{"compound": "SrPbO2", "space_group": "Pmmn", "system": "on the lattice of SrSnO2", "method": "PBEsol+D3", "calculated Eg^dir [eV]": 1.348}
{"compound": "monoclinic fergusonite LuNbO₄", "system": "+2.4% uniaxial strain along [100]", "method": "DD-r2SCANH", "calculated Eg^dir [eV]": 6.193}
{"compound": "MgHg₂Se₂Te", "space_group": "Imm2", "method": "PET-OMat-S (machine-learned potential)", "modulus of rigidity (Hill average) [GPa]": 13.07, "aggregate Young's modulus Y (VRH) [GPa]": 35.19, "Poisson's ratio (Voigt–Reuss–Hill average)": 0.346, "isotropic aggregate VP [km s⁻¹]": 2.985, "vt (polycrystal) [km s⁻¹]": 1.450, "Debye temperature from elastic constants [K]": 153.4}
{"compound": "Sr₂TlInBr₂Cl₄", "space_group": "P1", "method": "r²SCAN", "atomic volume [Å3/atom]": 35.4}
{"compound": "Cu2HgPbS4", "space_group": "I-42m", "system": "at 3 GPa", "method": "r²SCAN", "volume change [%]": -4.097}
{"compound": "SrNi", "space_group": "P6₃/mmc", "method": "HSE06", "calculated band-gap energy [eV]": 0.00}
{"compound": "SrCaO₄", "space_group": "C2", "system": "-3% biaxial strain in the (001) plane", "method": "r²SCAN", "minimum optical phonon frequency ω_min at the Γ point (imaginary modes negative) [cm^-1]": 131.6, "isotropic average of the lattice thermal conductivity tensor at 300 K [W/m·K]": 5.318, "isotopically pure lattice thermal conductivity κ_pure at 300 K, averaged over x, y and z [W/m·K]": 5.334}
{"compound": "LiCuHfBr6", "space_group": "R3", "method": "optB88-vdW", "atomic volume [Å3/atom]": 27.1}
{"compound": "CaLiScIn", "space_group": "F4̄3m", "system": "on the lattice of CaMgScIn", "method": "HSE06", "remark": "without LO-TO splitting", "highest optical phonon frequency at Γ [cm^-1]": 270}
{"compound": "K₂Ba₂AsP", "space_group": "P4̄m2", "method": "PBEsol+SOC", "CBM effective mass [mₑ]": 0.24}
{"compound": "WMoRu2", "space_group": "I4/mmm", "method": "PBEsol", "bulk elastic modulus [GPa]": 317}
{"compound": "GaAl₃N₄", "space_group": "R3m", "system": "at 8 GPa", "method": "PET-OMAD-S (machine-learned potential)", "isotropic average of the lattice thermal conductivity tensor at 300 K [W/m·K]": 149.2, "basal-plane (⊥ c) lattice thermal conductivity at T = 300 K [W/m·K]": 190.1, "isotopically pure lattice thermal conductivity κ_pure at 300 K, averaged over x, y and z [W/m·K]": 156.1}